Task: estimate the DFT (r2SCAN) result for YSc₂Al₃ (#123).
Answer: mean Bader charge (Y) 1.30 e, mean Bader charge (Sc) 1.29 e and mean Bader charge (Al) -1.29 e

Q: What does DFT (r2SCAN) give for K6U5O15(AsO4)2 (P21/c)?
A: The mean Bader charge (K) is 0.89 e, the mean Bader charge (U) is 3.04 e, the mean Bader charge (As) is 2.81 e and the mean Bader charge (O) is -1.14 e.

Task: estimate the r²SCAN+rVV10 result for Li₃Pb₂Br₇ (#36).
Answer: mean Bader charge (Li) 0.91 e, mean Bader charge (Pb) 1.21 e and mean Bader charge (Br) -0.73 e

Task: estimate the r²SCAN+rVV10 result for Ag₂GeSbSe₄ (#31).
Answer: mean Bader charge (Ag) 0.40 e, mean Bader charge (Ge) 0.72 e, mean Bader charge (Sb) 0.95 e and mean Bader charge (Se) -0.62 e

Task: estimate the r²SCAN+rVV10 result for Ba2P2S6 (P21/c).
Answer: mean Bader charge (Ba) 1.54 e, mean Bader charge (P) 1.36 e and mean Bader charge (S) -0.96 e

Task: estimate the DFT (r2SCAN) result for GdCrOSe₂ (#12).
Answer: mean Bader charge (Gd) 2.03 e, mean Bader charge (Cr) 1.35 e, mean Bader charge (O) -1.34 e and mean Bader charge (Se) -1.01 e

Task: estimate the DFT (r2SCAN) result for Pd₈AsP₂ (#8).
Answer: mean Bader charge (Pd) -0.02 e, mean Bader charge (As) 0.05 e and mean Bader charge (P) 0.07 e

Task: estimate the r²SCAN+U result for Fe₂HfF₈ (#121).
Answer: mean Bader charge (Fe) 1.64 e, mean Bader charge (Hf) 2.94 e and mean Bader charge (F) -0.78 e

Task: estimate the r²SCAN+U result for CaMn2Si4O12 (P1).
Answer: mean Bader charge (Ca) 1.63 e, mean Bader charge (Mn) 1.92 e, mean Bader charge (Si) 3.33 e and mean Bader charge (O) -1.57 e

Q: What does r²SCAN+rVV10 give for RbHg₃Br₇ (#12)?
A: The mean Bader charge (Rb) is 0.87 e, the mean Bader charge (Hg) is 0.72 e and the mean Bader charge (Br) is -0.43 e.

Task: estimate the DFT (r2SCAN) result for Sc₄CuC₂ (#63).
Answer: mean Bader charge (Sc) 1.57 e, mean Bader charge (Cu) -1.76 e and mean Bader charge (C) -2.25 e

Task: estimate the r²SCAN+rVV10 result for C₆H₈CuIN₂ (#14).
Answer: mean Bader charge (N) -1.22 e, mean Bader charge (H) 0.15 e, mean Bader charge (Cu) 0.52 e, mean Bader charge (C) 0.21 e and mean Bader charge (I) -0.54 e

Task: estimate the DFT (r2SCAN) result for Ni₃Ir₃Ga₂ (#47).
Answer: mean Bader charge (Ni) 0.19 e, mean Bader charge (Ir) -0.71 e and mean Bader charge (Ga) 0.78 e

Q: What does DFT (r2SCAN) give for Ag₁₂Ga₃Sn (#123)?
A: The mean Bader charge (Ag) is -0.08 e, the mean Bader charge (Ga) is 0.25 e and the mean Bader charge (Sn) is 0.26 e.

Q: What does r²SCAN+U give for Cs₅PuO₆ (#12)?
A: The mean Bader charge (Cs) is 0.83 e, the mean Bader charge (Pu) is 2.70 e and the mean Bader charge (O) is -1.14 e.

Q: What does r²SCAN+U give for Lu2V2O7 (P1)?
A: The mean Bader charge (Lu) is 2.24 e, the mean Bader charge (V) is 2.14 e and the mean Bader charge (O) is -1.25 e.